PdCoOS (R3m, #160), (11-20) in-plane biaxial strain of +2% / PBEsol / average band velocity magnitude at EF: 2.453 10⁵ m/s / strain energy Es: 10.68 meV per atom / average in-plane stress (tensile positive): 6.794 GPa
KCs₃BrICl₂ (P4/mmm, #123), +4.5% shear, axes [001] and [100] / PBEsol (remark: doubtful) / direction-averaged hole mass mh (harmonic mean): 1.020 m_0
Sc₂B₃N₅ (R3m, #160) / PET-OMAD-S (machine-learned potential) / formation energy: -0.88 eV/atom
Li₂TaNbO₆ (R-3, #148), -1% strain applied along the [1-100] axis / PW91 (remark: doubtful) / direction-averaged hole mass mh (harmonic mean): 1.911 m_0
Na₂SeO₃ (P321, #150), (0001) in-plane biaxial strain of +2.25% / PBEsol / cell length a: 5.718 Å / lattice parameter c: 6.250 Å / mass per unit volume: 3.246 g/cc / average nearest-neighbor distance: 1.966 Å / min. Na–1NN distance: 2.402 Å / longest Na–X distance (X = first-shell neighbor): 2.519 Å; vs experimental value: unstrained Na2SeO3 (monoclinic, P21/c): density = 3.4 g/cm³
AgBiS2 (R-3m), +1.2% uniaxial strain along [11-20] / PBEsol / lowest Γ-point phonon frequency excluding acoustic modes (imaginary reported as negative): 67.72 cm^-1
Sc₆GaN₇ (R-3m, #166), lattice fixed to that of Sc₆InN₇ / PBE / computed lowest direct band-gap energy E_dir: 1.204 eV
La₄Ni₃O₁₀ (I4/mmm, #139), +1% strain applied along the [001] axis / SevenNet-l3i5 (machine-learned potential) / strain energy Es: 0.582 meV per atom / uniaxial stress σ (positive in tension): 1.457 GPa
HfSi₃O₈ (C2/m, #12) / PBEsol (remark: doubtful: it includes the strain energy of another functional's geometry) / formation energy: -2.79 eV/atom
AuCuHg₂Si₂ (F222, #22) / MACE-MPA-0 (machine-learned potential) / mean atomic volume: 18.6 Å^3/atom
MoZrS₄, two-dimensional structure, lattice fixed to that of HfZrS₄ / PBEsol / magnetic moment: 0.30 μB per atom
HgFeAl₄Se₈ (F-43m, #216) / PBEsol / cell length a: 10.68 Å / mass per unit volume: 5.434 g/cc / average nearest-neighbor distance: 2.508 Å / min. Hg–1NN distance: 2.572 Å / longest Hg–X distance (X = first-shell neighbor): 2.572 Å
TiTaAgCu₂ (I4mm, #107) / LDA (remark: doubtful: it includes the strain energy of another functional's geometry) / formation energy: 0.09 eV/atom
BaCaTi₂O₆ (P4/mmm, #123) / r2SCAN+D3(BJ)-ATM / mean atomic volume: 12.0 Å^3/atom
ZrVSi₂ (Pmmm, #47) / PBEsol / mass per unit volume: 5.465 g/cc / average nearest-neighbor distance: 2.637 Å / cell length a: 3.586 Å / b: 3.868 Å / lattice parameter c: 4.344 Å / avg. NN distance at the V site (12 neighbors): 2.787 Å
ordered MoS₁.₂₅Se₀.₇₅ (P3m1, #156), (0001) in-plane biaxial strain of -2.4% / PBE+D3(BJ) / CBM effective mass: 0.63 m_0
MgSn₂Zn₃O₆ (Pmm2, #25), at 6 GPa / PBE+D3(BJ) / cell length a: 3.035 Å / b: 15.15 Å / lattice parameter c: 3.087 Å / mass per unit volume: 6.480 g/cc / average nearest-neighbor distance: 2.109 Å / avg. NN distance at the Mg site (4 neighbors): 2.164 Å
TiTaSi4 (F222), at 16 GPa / MACE-MPA-0 (machine-learned potential) / mean atomic volume: 13.3 Å^3/atom
Cu₅AgSn₂ (Pmm2, #25), lattice fixed to that of Cu₅NiSn₂ / BLYP / N(EF): 0.265 states/eV per atom
MgAl₂S₂Se₂ (I4₁md, #109), (001) in-plane biaxial strain of +3.6% / PBE0 / computed lowest direct band-gap energy E_dir: 2.960 eV
MnFePt₆ (P4/mmm, #123) / PET-OMat-S (machine-learned potential) / lowest Γ-point phonon frequency excluding acoustic modes (imaginary reported as negative): 75.63 cm^-1
Ca₂GeO₄ (P-3m1, #164) / HSE03 / computed electronic band gap: 5.11 eV
ordered WTe₁.₅S₀.₅, two-dimensional structure, strained -1.5% along both in-plane axes / rVV10 (remark: doubtful) / ionisation energy: 5.15 eV
ordered Cs₀.₆K₀.₄Cl (P4/mmm, #123) / PBE / CBM effective mass: 0.38 m_0